Crystal	Case	Theory	Remark	Total ionization cross section at an incident electron energy of 10 eV [Å²]	Total ionization cross section at an incident electron energy of 12 eV [Å²]	Total ionization cross section at an incident electron energy of 15 eV [Å²]	Total ionization cross section at an incident electron energy of 20 eV [Å²]	Total ionization cross section at an incident electron energy of 30 eV [Å²]	Total ionization cross section at an incident electron energy of 50 eV [Å²]
gaseous P(vinyl)3	name: trivinylphosphine	binary-encounter-Bethe (BEB) theory on Hartree-Fock orbitals with an ωB97M-V threshold	not checked against measurements	0.449	1.41	3.44	7.16	12.7	17.1
gaseous BiOCl	name: chlorooxobismuth	binary-encounter-Bethe (BEB) theory on Hartree-Fock orbitals with an ωB97M-V threshold	not checked against measurements	0.00919	0.318	1.53	3.64	6.38	8.52
gaseous In(hmds)	name: (bis(trimethylsilyl)amido)indium	binary-encounter-Bethe (BEB) theory on Hartree-Fock orbitals with an ωB97M-V threshold	not checked against measurements	0.524	1.46	4.05	10.9	20.3	28.0
gaseous SnH2(OH2)	name: aquadihydridotin	binary-encounter-Bethe (BEB) theory on Hartree-Fock orbitals with an ωB97M-V threshold	not checked against measurements	0.670	1.56	2.84	4.57	6.64	7.77
gaseous Ge2H4	name: digermene	binary-encounter-Bethe (BEB) theory on Hartree-Fock orbitals with an ωB97M-V threshold	not checked against measurements	0.828	1.60	3.21	5.49	8.18	9.43
gaseous ZnH(SMe)	name: hydrido(methanethiolato)zinc	binary-encounter-Bethe (BEB) theory on Hartree-Fock orbitals with an ωB97M-V threshold	not checked against measurements	0.240	0.941	2.31	4.57	7.49	9.65
gaseous Ga(MeCp)Me2	name: dimethyl(methylcyclopentadienyl)gallium	binary-encounter-Bethe (BEB) theory on Hartree-Fock orbitals with an ωB97M-V threshold	not checked against measurements	0.767	1.77	3.67	8.52	15.5	21.3